Simulation summary

MS-PBEl predicts that Al$_{3}$Ir$_{7}$ (C2/m, monoclinic) (under biaxial strain of +1% in the (010) plane) has an electronic DOS in a window of about ±0.2 eV centered on the Fermi energy of 0.552 states/eV per atom.
r2SCAN+D3(BJ) gives ZrTe$_{5}$ (Cmcm, orthorhombic) (+0.75% shear, axes [001] and [010]) a ΔE vs. the undeformed cell of 0.011 meV atom⁻¹ and a τ$_{shear}$ of 0.018 GPa.